Simulation summary

[DFT (r2SCAN)] TaIr (P21/m): density of states at the Fermi level with spin-orbit coupling = 0.58 per eV per atom, spin-orbit-corrected cohesive energy E_coh = 7.61 eV per atom
[DFT (r2SCAN)] calcium uranium nitride Ca5UN4 (C2/m): m_e* (DOS) = 5.8 m₀, conduction-band effective DOS at room temperature = 3.5e+20 per cm³, CB1–CB2 separation within the CBM spin channel = 0.00 eV, effective mass of a hole (m*_h) = 5.5 m₀, hole DOS effective mass = 6.1 m₀, valence band effective density of states N_v at room temperature = 3.8e+20 per cm³
[r²SCAN+rVV10] thulium yttrium silver telluride TmYAg2Te4 (Cmm2) (remark: 4f levels left out): E_above_hull = 1 meV atom⁻¹, volumetric mass density = 7.09 g/cm^3, formation energy with SOC = -1.054 eV per atom
[r²SCAN+rVV10] C12H10Cd2N16 (P-1): hole DOS effective mass = 7.5 m₀, valence band effective density of states N_v at room temperature = 5.2e+20 per cm³, valence-band separation E_v1 − E_v2 = 0.10 eV
[hybrid DFT (HSE06)] zirconium titanium bromide ZrTiBr6 (P-1): computed E_g^dir = 1.58 eV
[DFT (r2SCAN)] AgCrIO6 (P-31c): O quadrupolar coupling magnitude = 7.93 MHz, highest NQR transition frequency for O = 2.25 MHz
[r²SCAN shifted to the HSE06 gap] zirconium palladium gallium antimonide Zr2Pd2GaSb (I-42d): computed onset–gap separation (E_onset − E_gap) = 0.23 eV, direct-transition absorption onset at α = 10 × 10⁴ cm⁻¹ = 1.50 eV, α_direct at λ = 589 nm = 39 per μm, ideal solar cell efficiency for a 0.5 μm thick absorber with direct absorption only = 21.3 %
[r²SCAN+rVV10] strontium yttrium manganese selenide SrYMnSe4 (P21/m): spacing between the uppermost valence band and the next one of like spin = 0.05 eV
[DFT (r2SCAN)] LaPt2Zn4 intermetallic (P42/mnm): density of states at the Fermi level = 0.40 per eV per atom
[DFT (r2SCAN)] La2ScMgO (P4/mmm): number of electrons in occupied 5d states per La atom = 2.5, band center ε_5d − E_F of occupied La states = -1.23 eV, number of electrons in occupied 4f states per La atom = 0.1, band center ε_4f − E_F of occupied La states = -1.33 eV, number of electrons in occupied 3d states per Sc atom = 1.5, band center ε_3d − E_F of occupied Sc states = -1.99 eV
[DFT (r2SCAN)] Hf4NbIr3 intermetallic (I4/mmm) (remark: metallic, and in good metals electrons carry most of the heat): K/G = 2.63, longitudinal speed of sound = 4.32 km/s, shear-wave speed c_s = 2.17 km/s, v_m = 2.43 km/s, Debye temperature = 278 K, lower limit of lattice thermal conductivity = 0.71 W/(m·K)
[r²SCAN+rVV10] cesium rubidium calcium antimonide CsRbCa2Sb2 (P4mm): conduction-band effective mass = 0.72 m₀